formula; symmetry; functional; remark; alloy formation enthalpy from the P-3m1 parent compounds PtS2 and PtSe2 [meV atom⁻¹]
trigonal Pt1 S1 Se1; P3m1; LDA; doubtful: it includes the strain energy of another functional's geometry; 14.22